Computed values

The (110) facet of MgTaRu2 [Fm-3m] (thickness t = 8.8 Å) was studied in r2SCAN+rVV10 (remark: doubtful: it includes the strain energy of another functional's geometry), where its E_surf equals 2.68 J/m².

Within TM, the (100) facet of CrRu2 [Pnma] (thickness t = 10.3 Å) (remark: doubtful: it includes the strain energy of another functional's geometry) is found to have an E_surf of 3.60 J/m².

The (100) surface of Hf2TaSi2 [P4/mbm] (13.6 Å film) was studied in r2SCAN, where its E_surf equals 2.81 J/m².

The (100) facet of Li2TlMnBr6 [P-1] (thickness t = 5.2 Å) was studied in PET-OMat-S (machine-learned potential), where its E_surf equals 0.10 J/m².

Within MS-PBEl, the (100) facet of VPt2Pd6 [Fmmm] (thickness t = 3.8 Å) (remark: doubtful: it includes the strain energy of another functional's geometry) is found to have an E_surf of 1.89 J/m².

The (010) facet of SrW2O6 [C2/m] (thickness t = 4.4 Å) was studied in HSE06, where its E_surf equals 0.96 J/m².

Within PET-OMat-S (machine-learned potential), the (110) facet of NbV4Fe5 [P4/mmm] (thickness t = 5.9 Å) is found to have an E_surf of 2.52 J/m².

Within LDA, the (110) surface of Ru4RhPt3 [P4mm] (5.7 Å film) (remark: doubtful: it includes the strain energy of another functional's geometry) is found to have an E_surf of 3.29 J/m².

Within PBEsol, the (010) facet of LaRh6In5 [Cmmm] (thickness t = 6.8 Å) is found to have an E_surf of 1.44 J/m².

Within r2SCAN+D3(BJ)-ATM, the (100) facet of Ag8In [I4/mmm] (thickness t = 8.7 Å) is found to have an E_surf of 1.24 J/m².

The (100) facet of BaRu2O6 [Pbam] (thickness t = 12.0 Å) was studied in r2SCAN+D3(BJ)-ATM, where its E_surf equals 0.99 J/m².

The (010) surface of Sc2Te3 [C2/c] (12.2 Å film) was studied in PBEsol, where its E_surf equals 0.39 J/m².

The (010) facet of PtNi2Cu3 [Cm] (thickness t = 7.8 Å) was studied in HSE06 (remark: doubtful: it includes the strain energy of another functional's geometry), where its E_surf equals 0.96 J/m².

The (001) facet of Hf2TiN2 [C2/m] (thickness t = 5.6 Å) was studied in PET-OMat-S (machine-learned potential), where its E_surf equals 2.05 J/m².

Within PBEsol, the (010) facet of LaAs2 [P21/c] (thickness t = 13.7 Å) is found to have an E_surf of 0.81 J/m².

Within HSE06, the (110) surface of KAgC2 [P4/mmm] (14.9 Å film) is found to have an E_surf of 0.14 J/m².

The (11-20) surface of Mg2PdAl [P63/mmc] (10.9 Å film) was studied in PET-OMAD-S (machine-learned potential), where its E_surf equals 1.17 J/m².

Within HSE06, the (110) facet of BNbO4 [F-43m] (thickness t = 8.1 Å) is found to have an E_surf of 2.25 J/m².

Within r2SCAN, the (10-10) facet of ScRhAs [P-62m] (thickness t = 5.7 Å) is found to have an E_surf of 1.70 J/m².

Within SG4, the (001) facet of SrCo4Ge6 [I-42m] (thickness t = 12.8 Å) (remark: doubtful: it includes the strain energy of another functional's geometry) is found to have an E_surf of 1.39 J/m².

Within r2SCAN+D3(BJ), the (0001) facet of Ca3Sn [P63/m] (thickness t = 11.0 Å) is found to have an E_surf of 0.82 J/m².

Within MACE-MPA-0 (machine-learned potential), the (010) facet of Ca3Zn2Si4 [C2/m] (thickness t = 8.2 Å) is found to have an E_surf of 0.95 J/m².

Within PBEsol, the (11-20) surface of CaPdSeO6 [P312] (5.0 Å film) is found to have an E_surf of 1.19 J/m².

Within r2SCAN, the (11-20) facet of PdNiCu2 [R-3m] (thickness t = 6.5 Å) (remark: doubtful: it includes the strain energy of another functional's geometry) is found to have an E_surf of 1.79 J/m².